Calculated properties

* a single Ag adatom on Al(111): r2SCAN+rVV10 distance to the nearest Al atom (at the easiest hop's saddle) 2.51 Å, height above the clean surface's outermost atom (at the easiest hop's saddle) 1.93 Å, magnitude of its Hirshfeld spin moment (at the easiest hop's saddle) 0.00 μB